Calculated properties

Task: estimate the HSE06 hybrid DFT result for a 2D form of NpO2F2 [R-3m, no. 166] (2 layers).
Answer: net magnetization 0.20 μB per atom

Task: estimate the HISS result for KMoPO5Cl [P4/nmm, no. 129].
Answer: net magnetization 0.11 μB per atom

Q: What does HISS give for a (100) thin film of FeCo2Pt (about 7 Å thick)?
A: The net magnetization is 1.90 μB per atom.

Q: What does r2SCAN meta-GGA give for HoFe3C2 [P6/mmm, no. 191]?
A: The net magnetization is 1.13 μB per atom.

Task: estimate the r2SCAN meta-GGA result for ZrCr6Ge6(10-11) surface [P6/mmm, no. 191] (7.6 Å film) (remark: doubtful).
Answer: net magnetization 0.57 μB per atom

Q: What does HSE06 hybrid DFT give for Ba2PtNi(11-20) surface [R3m, no. 160] (8.6 Å film)?
A: The net magnetization is 0.22 μB per atom.

Q: What does GGA-PBEsol give for Cu2MnSiS4(1 0 0) surface [I-42m, no. 121] (10.6 Å film)?
A: The net magnetization is 0.62 μB per atom.

Q: What does GGA-PBEsol give for TiMnFeCo [F-43m, no. 216]?
A: The net magnetization is 1.03 μB per atom.